{"formula": "monoclinic ZrO2", "case": "La(Zr)-N(O) associate, charge +1, spin 1/2, on the O site with 3 Zr at a mean 2.09 Å, about C1 symmetry, nucleus: Zr with 6 O at 2.06 to 2.29 Å and 1 N at 2.31 Å, 2.31 Å from the atom with the most spin", "xc": "HSE06", "e²qQ/h (⁹¹Zr) [MHz]": 35.7, "quadrupolar asymmetry parameter ηQ": 0.15, "N↑ − N↓ in the atom's Voronoi cell [electrons]": -0.007, "local s-channel spin population (PAW-sphere projection) [electrons]": -0.002, "spin-up minus spin-down p occupation in the atom's PAW sphere [electrons]": -0.001, "d-orbital spin population in the atom's PAW sphere [electrons]": -0.006}